hexagonal palladium silicide (Pd<sub>2</sub>Si) in P-62m, freestanding [2-1-10]-oriented nanowire, 0.58 nm in diameter,, 12 atoms/cell, cell formula Pd<sub>8</sub>Si<sub>4</sub>, 300 K, I ∥ wire axis by RPBE on rescaled r²SCAN geometries (remark: not checked against measurements; partly reconstructed from the ideal cut) -> ballistic-limit conductance (chemical potential shift Δμ = -0.2 eV) 1.13 G₀, ballistic-limit conductance (chemical potential shift Δμ = -0.1 eV) 1.57 G₀, ballistic-limit conductance (chemical potential shift Δμ = +0.1 eV) 1.39 G₀, ballistic-limit conductance (chemical potential shift Δμ = +0.2 eV) 1.11 G₀
CoSi2 in Fm-3m, In on Si's site by LAK + defect scattering theory (remark: not checked against measurements) -> residual resistivity per atomic percent in the dilute limit 3.68 μΩ cm per at.%
bare Ru(0001) surface, reaction [CH3S]* + Ru(EtCp)2 → EtCp* + [CH3S]Ru(EtCp) (Ru(EtCp)2 = bis(ethylcyclopentadienyl)ruthenium) at a full inhibitor layer of methanethiol (bound by MeSH → CH3S* + ½ H2; 6.3 per nm²), supercell area of 1.57 nm² by optB88-vdW//r²SCAN+rVV10 (remark: not checked against measurements; from a constrained structure, not a true saddle) -> E<sub>TS</sub> relative to the separated reactants 3.81 eV, reaction barrier from the adsorbed state 4.49 eV
gas-phase DEA channel SiOCl(OH) + e⁻ → SiOCl + OH⁻ by ωB97M-V//ωB97X-D3(BJ) (remark: not checked against measurements) -> thermodynamic energy threshold E<sub>thr</sub> at 0 K 3.54 eV
(0001)-oriented β-Si<sub>3</sub>N<sub>4</sub> covered by NH<sub>2</sub> and NH species at respective areal densities of 6.0 and 6.0 per nm², etch step (*N)2(*NH)SiF + H2O(g) → (*N)2SiF(OH)···*NH2 (H2O adding across the Si-N back bond (to *NH); biaxially strained by -4%), in-plane cell area of 1.38 nm² by RPBE//r²SCAN+rVV10 (remark: r2SCAN+rVV10 missed its lab check on barriers) -> activation energy E<sub>a</sub> with respect to the adsorbed reactant state 2.37 eV, TS energy relative to isolated reactants 2.22 eV, energy barrier for the reverse reaction 0.82 eV
amorphous HfO2 with 6.7 OH per nm², reaction O-[C3H9Si]* + HfCp2Me2 → O-Hf(C5H5)2Me* + [C3H9Si]Me (HfCp2Me2 = bis(cyclopentadienyl)dimethylhafnium) at a full inhibitor layer of (dimethylamino)trimethylsilane (bound by SiMe3(NMe2) + H* → SiC3H9* + C2H7N; 2.5 per nm²), less one molecule per cell,, 1.19 nm² cell, gas at 10 Pa by transition-state theory on r²SCAN+rVV10 (remark: not checked against measurements; a higher saddle may lie on the way; an unconfirmed saddle; one patch of a glass that a learned potential made; with estimated vibrations) -> log10 of the net rate per site in s⁻¹ at 150 °C, ignoring competing reactions -30.1, log10 of the net rate per site in s⁻¹ at 250 °C, ignoring competing reactions -24.9, log10 of the net rate per site in s⁻¹ at 350 °C, ignoring competing reactions -21.3
CH<sub>2</sub>C(O)CHCO(a) → CH<sub>2</sub>C(CH)O(a) + CO(a) on the nickel (111) surface by rev-vdW-DF2 (remark: not checked against measurements) -> reaction energy with each species adsorbed separately -0.39 eV
unsupported 2-cation-layer (010) slab cleaved from ferroelectric o-ZrO<sub>2</sub> (Pca21), polar axis ∥ c, uncapped, with in-plane lattice relaxation, areas quoted as cut by PBEsol on r²SCAN+rVV10 geometries (remark: not checked against measurements; the film left that phase as it relaxed, and what it became depends on the search) -> surface excess energy per unit area relative to the parent crystal, averaged over both sides 0.702 J/m2, total energy relative to the bulk m-phase (P21/c) 639.6 meV per cation, absolute electrostatic potential energy difference between the vacuum regions on either side of the slab 0.00 eV